Simulation summary

amorphous SiO2 with an OH coverage of 4.1 nm⁻², etch step (*O)2SiF(OH) + HF(g) + H2O(g) → (*O)SiF2(OH) + *OH + H2O(g) (HF breaking the Si-O back bond, with H2O as the proton's relay), four-coordinate silicon site, initial bond distances 1.59 Å to fluorine and 1.59, 1.61 and 1.63 Å to oxygen, 1.45 nm² cell by transition-state theory on r2SCAN+rVV10 (remark: this method missed its lab check on barriers; one patch of a glass that a learned potential made; one site of one small amorphous model; the products lie above the transition state; the reference surface relaxed to a lower form; the surface is metastable, as it has a lower form) → base-10 logarithm of the forward rate constant in s⁻¹ at 25 °C, with an intermediate as the initial state 6.4, base-10 logarithm of the forward rate constant in s⁻¹ at 250 °C, with an intermediate as the initial state 9.8, base-10 logarithm of the forward rate constant in s⁻¹ at 600 °C, with an intermediate as the initial state 11.7
otherwise bare Si(001)-2×1 surface with rebonded SB-type steps, reaction CH3* + H* → CH4(g) (recombinative desorption) at two neighbouring rebonded atoms at a step's foot (Si-CH3 and Ge-H), cell cross-section 4.73 nm² parallel to the surface by transition-state theory on RPBE//r2SCAN+rVV10 (remark: r2SCAN+rVV10 missed its lab check on barriers; its electronic state is in doubt; the steps were kept buckled, though a level form with spins is lower in some methods) → base-10 logarithm of the barrier-crossing rate constant in s⁻¹ at 400 °C -5.1, base-10 logarithm of the barrier-crossing rate constant in s⁻¹ at 600 °C -0.9, base-10 logarithm of the barrier-crossing rate constant in s⁻¹ at 800 °C 1.8, base-10 logarithm of the barrier-crossing rate constant in s⁻¹ at 1000 °C 3.6
otherwise clean Si(001)-2×1, strained by +1.5% in its plane, reaction BH2* → BH* + H* (decomposition of an adsorbed fragment; the group's H moves to a surface Si atom that is three or more bonds from its site, and its B atom bonds to a surface Si atom that is two bonds from its site) at the two atoms of one dimer (Si-BH2 and Si-H), 2.44 nm² cell by transition-state theory on rev-vdW-DF2//r2SCAN+rVV10 (remark: r2SCAN+rVV10 missed its lab check on barriers; a bare dimer is flat rather than buckled in some state; a spin crossing wasn't calculated; on this stretched face a flat dimer may be lower; other bonds change too; the surface rearranged as it relaxed) → base-10 logarithm of the barrier-crossing rate constant in s⁻¹ at 400 °C -0.2, base-10 logarithm of the barrier-crossing rate constant in s⁻¹ at 600 °C 3.0, base-10 logarithm of the barrier-crossing rate constant in s⁻¹ at 800 °C 5.0, base-10 logarithm of the barrier-crossing rate constant in s⁻¹ at 1000 °C 6.4